DFT results

Sr₂MgN₂ [No. 72]
functional: DFT-r2SCAN
average partial charge on strontium by Bader partitioning: 1.37 e
average partial charge on magnesium by Bader partitioning: 1.64 e
average partial charge on nitrogen by Bader partitioning: -2.19 e

RbBeScTe₃ [No. 63]
functional: r2SCAN+rVV10
average partial charge on rubidium by Bader partitioning: 0.80 e
average partial charge on beryllium by Bader partitioning: 1.53 e
average partial charge on scandium by Bader partitioning: 1.71 e
average partial charge on tellurium by Bader partitioning: -1.35 e

Sr₃In₈Sn₃ [No. 71]
functional: DFT-r2SCAN
average partial charge on strontium by Bader partitioning: 1.38 e
average partial charge on indium by Bader partitioning: -0.36 e
average partial charge on tin by Bader partitioning: -0.41 e

Sc₂Mg₂Ru [No. 139]
functional: DFT-r2SCAN
average partial charge on scandium by Bader partitioning: 1.35 e
average partial charge on magnesium by Bader partitioning: -0.12 e
average partial charge on ruthenium by Bader partitioning: -2.46 e